alpha-quartz silica (No. 154), nearest-neighbor P_Si–P_Si pair, μ_tot(q = -1) = 1 μB, μ_tot(q = -2) = 0 μB, q = -1 in a metastable atomic configuration by HISS (remark: one charge is never the lowest (negative U); one vibration describes it poorly; such values missed their lab check) → dimensionless Huang–Rhys coupling constant S for the defect relaxing in charge state -1 from its charge -2 geometry 79, effective mode energy in charge state -1, one-dimensional -1/-2 configuration coordinate 20 meV, dimensionless Huang–Rhys coupling constant S for the defect relaxing in charge state -2 from its charge -1 geometry 70, effective mode energy in charge state -2, one-dimensional -1/-2 configuration coordinate 25 meV, full width at half maximum of the emission band at 0 K for hole capture at charge -2 0.56 eV